DFT results

An O atom (bonded to 2 In and 1 Ga at 1.84 to 2.20 Å) in non-crystalline InGaZnO4 formed by cooling at 270 kelvin per picosecond (quenched sample no. 2, free of defects) was studied in HSE06 on r2SCAN geometries (remark: such values missed their lab check; a learned potential made the glass), where its ¹⁷O quadrupolar coupling constant C_Q equals 5.64 MHz.